Simulation summary

Crystal & Space group & Case & Theory & Remark & Result \\
\hline
Ba$_{3}$GeO & #62 & conduction electrons & r²SCAN+SOC & The undoped crystal's own electrons and holes change the coefficient by 10 μV/K or more up to 10¹⁸ per cm³ at 600 K and up to 10¹⁹ at 900 K, and the second set's often at heavier doping and lower temperature too. Those values hang on the gap, and on giving electrons and holes the same relaxation time. r2SCAN usually makes a gap too narrow. HSE06 gives these bands a gap of 0.57 eV & absolute Seebeck coefficient S(T = 300 K) at doping level N = 1e+18 cm⁻³ -409 μV/K; absolute Seebeck coefficient S(T = 300 K) at doping level N = 1e+19 cm⁻³ -220 μV/K; absolute Seebeck coefficient S(T = 300 K) at doping level N = 1e+20 cm⁻³ -86 μV/K; absolute Seebeck coefficient S(T = 300 K) at doping level N = 1e+21 cm⁻³ -40 μV/K \\
La2O2(CO3) & Ama2 & electrons & HSE06+SOC & - & absolute Seebeck coefficient S(T = 300 K) at doping level N = 1e+18 cm⁻³ -580 μV/K; absolute Seebeck coefficient S(T = 300 K) at doping level N = 1e+19 cm⁻³ -382 μV/K; absolute Seebeck coefficient S(T = 300 K) at doping level N = 1e+20 cm⁻³ -195 μV/K; absolute Seebeck coefficient S(T = 300 K) at doping level N = 1e+21 cm⁻³ -57 μV/K \\
Ba2Zn7F18 & P-1 & electrons & HSE06+SOC & - & absolute Seebeck coefficient S(T = 300 K) at doping level N = 1e+18 cm⁻³ -402 μV/K; absolute Seebeck coefficient S(T = 300 K) at doping level N = 1e+19 cm⁻³ -211 μV/K; absolute Seebeck coefficient S(T = 300 K) at doping level N = 1e+20 cm⁻³ -67 μV/K \\
BaBiSe$_{2}$F & #129 & conduction electrons & r²SCAN+SOC & The undoped crystal's own electrons and holes change the coefficient by 10 μV/K or more up to 10¹⁹ per cm³ at 600 K and up to 10¹⁹ at 900 K, and the second set's often at heavier doping and lower temperature too. Those values hang on the gap, and on giving electrons and holes the same relaxation time. r2SCAN usually makes a gap too narrow. HSE06 gives these bands a gap of 0.54 eV & absolute Seebeck coefficient S(T = 300 K) at doping level N = 1e+18 cm⁻³ -456 μV/K; absolute Seebeck coefficient S(T = 300 K) at doping level N = 1e+19 cm⁻³ -259 μV/K; absolute Seebeck coefficient S(T = 300 K) at doping level N = 1e+20 cm⁻³ -81 μV/K; absolute Seebeck coefficient S(T = 300 K) at doping level N = 1e+21 cm⁻³ -23 μV/K \\
Y$_{3}$BiO$_{6}$ & #36 & hole carriers & HSE06+SOC & - & absolute Seebeck coefficient S(T = 300 K) at doping level N = 1e+18 cm⁻³ 534 μV/K; absolute Seebeck coefficient S(T = 300 K) at doping level N = 1e+19 cm⁻³ 338 μV/K; absolute Seebeck coefficient S(T = 300 K) at doping level N = 1e+20 cm⁻³ 158 μV/K; absolute Seebeck coefficient S(T = 300 K) at doping level N = 1e+21 cm⁻³ 48 μV/K \\
La$_{2}$Si$_{4}$CN$_{6}$ & #62 & hole carriers & r²SCAN+SOC & - & absolute Seebeck coefficient S(T = 300 K) at doping level N = 1e+18 cm⁻³ 564 μV/K; absolute Seebeck coefficient S(T = 300 K) at doping level N = 1e+19 cm⁻³ 367 μV/K; absolute Seebeck coefficient S(T = 300 K) at doping level N = 1e+20 cm⁻³ 180 μV/K; absolute Seebeck coefficient S(T = 300 K) at doping level N = 1e+21 cm⁻³ 52 μV/K \\
Ba$_{2}$Sn & #62 & hole carriers & r²SCAN+SOC & The undoped crystal's own electrons and holes change the coefficient by 10 μV/K or more up to 10¹⁹ per cm³ at 600 K and up to 10²⁰ at 900 K, and the second set's often at heavier doping and lower temperature too. Those values, of which some even have their sign reversed, hang on the gap, and on giving electrons and holes the same relaxation time. r2SCAN usually makes a gap too narrow. HSE06 gives these bands a gap of 0.38 eV & absolute Seebeck coefficient S(T = 300 K) at doping level N = 1e+18 cm⁻³ 400 μV/K; absolute Seebeck coefficient S(T = 300 K) at doping level N = 1e+19 cm⁻³ 214 μV/K; absolute Seebeck coefficient S(T = 300 K) at doping level N = 1e+20 cm⁻³ 69 μV/K; absolute Seebeck coefficient S(T = 300 K) at doping level N = 1e+21 cm⁻³ 48 μV/K \\
Hg$_{4}$Se$_{3}$S & #31 & hole carriers & r²SCAN+SOC & The undoped crystal's own electrons and holes change the coefficient by 10 μV/K or more up to 10¹⁹ per cm³ at 300 K, up to 10²⁰ at 600 K and up to 10²⁰ at 900 K, and the second set's often at heavier doping and lower temperature too. Those values, of which some even have their sign reversed, hang on the gap, and on giving electrons and holes the same relaxation time. r2SCAN usually makes a gap too narrow. HSE06 gives these bands a gap of 0.01 eV & absolute Seebeck coefficient S(T = 300 K) at doping level N = 1e+18 cm⁻³ -73 μV/K; absolute Seebeck coefficient S(T = 300 K) at doping level N = 1e+19 cm⁻³ 57 μV/K; absolute Seebeck coefficient S(T = 300 K) at doping level N = 1e+20 cm⁻³ 135 μV/K; absolute Seebeck coefficient S(T = 300 K) at doping level N = 1e+21 cm⁻³ 49 μV/K \\
rubidium fluosilicate & #225 & hole carriers & r²SCAN+SOC & The holes are so heavy that they may hop rather than move in bands, which the calculation assumes & absolute Seebeck coefficient S(T = 300 K) at doping level N = 1e+18 cm⁻³ 871 μV/K; absolute Seebeck coefficient S(T = 300 K) at doping level N = 1e+19 cm⁻³ 673 μV/K; absolute Seebeck coefficient S(T = 300 K) at doping level N = 1e+20 cm⁻³ 474 μV/K; absolute Seebeck coefficient S(T = 300 K) at doping level N = 1e+21 cm⁻³ 275 μV/K \\
WOCl4 & I4 & holes & r²SCAN+SOC & The holes are so heavy that they may hop rather than move in bands, which the calculation assumes & absolute Seebeck coefficient S(T = 300 K) at doping level N = 1e+18 cm⁻³ 805 μV/K; absolute Seebeck coefficient S(T = 300 K) at doping level N = 1e+19 cm⁻³ 607 μV/K; absolute Seebeck coefficient S(T = 300 K) at doping level N = 1e+20 cm⁻³ 409 μV/K; absolute Seebeck coefficient S(T = 300 K) at doping level N = 1e+21 cm⁻³ 209 μV/K \\
Mg$_{3}$CdS$_{4}$ & #215 & conduction electrons & HSE06+SOC & - & absolute Seebeck coefficient S(T = 300 K) at doping level N = 1e+18 cm⁻³ -317 μV/K; absolute Seebeck coefficient S(T = 300 K) at doping level N = 1e+19 cm⁻³ -138 μV/K; absolute Seebeck coefficient S(T = 300 K) at doping level N = 1e+20 cm⁻³ -37 μV/K \\
Cs$_{3}$BAs$_{2}$ & #15 & hole carriers & HSE06+SOC & - & absolute Seebeck coefficient S(T = 300 K) at doping level N = 1e+18 cm⁻³ 685 μV/K; absolute Seebeck coefficient S(T = 300 K) at doping level N = 1e+19 cm⁻³ 487 μV/K; absolute Seebeck coefficient S(T = 300 K) at doping level N = 1e+20 cm⁻³ 291 μV/K; absolute Seebeck coefficient S(T = 300 K) at doping level N = 1e+21 cm⁻³ 104 μV/K \\
BaZnTe2O7 & Ama2 & holes & r²SCAN+SOC & - & absolute Seebeck coefficient S(T = 300 K) at doping level N = 1e+18 cm⁻³ 642 μV/K; absolute Seebeck coefficient S(T = 300 K) at doping level N = 1e+19 cm⁻³ 444 μV/K; absolute Seebeck coefficient S(T = 300 K) at doping level N = 1e+20 cm⁻³ 250 μV/K; absolute Seebeck coefficient S(T = 300 K) at doping level N = 1e+21 cm⁻³ 88 μV/K \\
Na$_{5}$GaGe$_{2}$ & #11 & conduction electrons & r²SCAN+SOC & The undoped crystal's own electrons and holes change the coefficient by 10 μV/K or more up to 10¹⁸ per cm³ at 600 K and up to 10¹⁹ at 900 K, and the second set's often at heavier doping and lower temperature too. Those values hang on the gap, and on giving electrons and holes the same relaxation time. r2SCAN usually makes a gap too narrow. HSE06 gives these bands a gap of 0.38 eV & absolute Seebeck coefficient S(T = 300 K) at doping level N = 1e+18 cm⁻³ -259 μV/K; absolute Seebeck coefficient S(T = 300 K) at doping level N = 1e+19 cm⁻³ -103 μV/K; absolute Seebeck coefficient S(T = 300 K) at doping level N = 1e+20 cm⁻³ -90 μV/K; absolute Seebeck coefficient S(T = 300 K) at doping level N = 1e+21 cm⁻³ -40 μV/K \\
BaLaCuTeSe$_{2}$ & #63 & hole carriers & r²SCAN+SOC & The undoped crystal's own electrons and holes change the coefficient by 10 μV/K or more up to 10¹⁸ per cm³ at 900 K, and the second set's often at heavier doping and lower temperature too. Those values hang on the gap, and on giving electrons and holes the same relaxation time. r2SCAN usually makes a gap too narrow. HSE06 gives these bands a gap of 1.56 eV & absolute Seebeck coefficient S(T = 300 K) at doping level N = 1e+18 cm⁻³ 481 μV/K; absolute Seebeck coefficient S(T = 300 K) at doping level N = 1e+19 cm⁻³ 288 μV/K; absolute Seebeck coefficient S(T = 300 K) at doping level N = 1e+20 cm⁻³ 128 μV/K; absolute Seebeck coefficient S(T = 300 K) at doping level N = 1e+21 cm⁻³ 38 μV/K \\
geversite (platinum diantimonide) & - & hole carriers & r²SCAN+SOC & The undoped crystal's own electrons and holes change the coefficient by 10 μV/K or more up to 10¹⁹ per cm³ at 300 K, up to 10²⁰ at 600 K and up to 10²⁰ at 900 K, and the second set's often at heavier doping and lower temperature too. Those values hang on the gap, and on giving electrons and holes the same relaxation time. HSE06 gives these bands a gap of 0.11 eV & absolute Seebeck coefficient S(T = 300 K) at doping level N = 1e+18 cm⁻³ 62 μV/K; absolute Seebeck coefficient S(T = 300 K) at doping level N = 1e+19 cm⁻³ 144 μV/K; absolute Seebeck coefficient S(T = 300 K) at doping level N = 1e+20 cm⁻³ 162 μV/K; absolute Seebeck coefficient S(T = 300 K) at doping level N = 1e+21 cm⁻³ 48 μV/K \\